First-principles data

r²SCAN predicts that rhombohedral Rh3InSnSe2 [#166] has a Rh c-axis RMS displacement at 298 K of 0.125 Å, a root mean square atomic displacement (Rh, ⊥ c, 298 K) of 0.084 Å, an In c-axis RMS displacement at 298 K of 0.101 Å, a root mean square atomic displacement (In, ⊥ c, 298 K) of 0.082 Å, a Sn c-axis RMS displacement at 298 K of 0.074 Å and a root mean square atomic displacement (Sn, ⊥ c, 298 K) of 0.098 Å. HSE06+SOC predicts that holes in Engel's salt (KMgH9C2O10) (remark: The holes are so heavy that they may hop rather than move in bands, which the calculation assumes) has a Seebeck coefficient α for a doping density of 1e+18/cm³ at 300 K of 797 uV/K, a Seebeck coefficient α for a doping density of 1e+19/cm³ at 300 K of 599 uV/K, a Seebeck coefficient α for a doping density of 1e+20/cm³ at 300 K of 400 uV/K and a Seebeck coefficient α for a doping density of 1e+21/cm³ at 300 K of 197 uV/K. r2SCAN+rVV10 gives hexagonal NaSnN [#186] a max. phonon frequency of 543 1/cm, a mean vibrational frequency of 259 1/cm, a Debye temperature from the mean phonon frequency of 496 K, a largest phonon band gap of 145 1/cm, a zero-point energy correction of 48.1 meV/atom and a constant-volume specific heat capacity at 298 K of 0.411 J/g·K. r²SCAN gives rhombohedral Rb3K3HgF8 [#166] a max. phonon frequency of 340 1/cm, a mean vibrational frequency of 155 1/cm, a Debye temperature from the mean phonon frequency of 296 K, a largest phonon band gap of 22 1/cm, a zero-point energy correction of 28.7 meV/atom and a constant-volume specific heat capacity at 298 K of 0.488 J/g·K.